First-principles data

[r2SCAN+rVV10] HgEuRbSe3 (Cmcm): mean atomic volume = 30.1 Å3/atom
[DFT-r2SCAN] Pd9FeZr2 (P4/mmm): distance between the nearest iron and palladium atoms = 2.75 Å, nearest-neighbour Pd–Pd distance = 2.75 Å, distance between the nearest zirconium and palladium atoms = 2.78 Å
[DFT-r2SCAN] CoNi2Rh (Ama2): elastic modulus c11 = 404 GPa, elastic modulus c12 = 149 GPa, elastic modulus c13 = 148 GPa, elastic modulus c22 = 355 GPa, elastic modulus c23 = 185 GPa, elastic modulus c33 = 335 GPa
[DFT-r2SCAN] AlAg7 (P4/mmm): principal EFG component Vzz at the Al site = -0.24 ×10²¹ V/m², Al-site field-gradient asymmetry parameter = 0.00, absolute value of the nuclear quadrupole coupling constant of aluminum = 0.859 MHz, highest ν_NQR(Al) = 0.258 MHz
[DFT-r2SCAN] Zn4P6N12S (I-43m): average net Bader charge per Zn atom = 1.20 e, average net Bader charge per P atom = 3.65 e, average net Bader charge per N atom = -2.14 e, average net Bader charge per S atom = -0.97 e
[DFT-r2SCAN] ZrMnSr2S5 (Cmc2_1): elastic modulus c11 = 112 GPa, elastic modulus c12 = 27.1 GPa, elastic modulus c13 = 25.5 GPa, elastic modulus c22 = 77.5 GPa, elastic modulus c23 = 33.9 GPa, elastic modulus c33 = 50.8 GPa
[DFT-r2SCAN] LiSr2(CN2)I3 (Fd-3m): 2p orbital population per C atom (occupied states) = 1.9, occupied C 2p band centre relative to the VBM = -4.33 eV, 2p orbital population per N atom (occupied states) = 4.1, occupied N 2p band centre relative to the VBM = -2.58 eV, 5p orbital population per I atom (occupied states) = 5.7, occupied I 5p band centre relative to the VBM = -1.31 eV
[r2SCAN+rVV10] RuY6Te2 (P-62m): average net Bader charge per Y atom = 1.19 e, average net Bader charge per Ru atom = -3.44 e, average net Bader charge per Te atom = -1.85 e
[DFT-r2SCAN] PaMg2K3S6 (C2/m): E_form = -1.72 eV per atom
[r2SCAN+rVV10] Pb5SrTe6 (C2/m): E_form = -0.74 eV per atom
[r2SCAN+rVV10 shifted to the HSE06 gap] Zr2At3Cl3 (Amm2): refractive index at 589 nm for light polarized along a = 0.60, refractive index along the b axis at 589 nm = 2.39, nc(589 nm) = 2.32
[DFT-r2SCAN] Cu3PtSc4 (R-3m): worst-axis ρ0λ = 12.4 ×10⁻¹⁶ Ω m²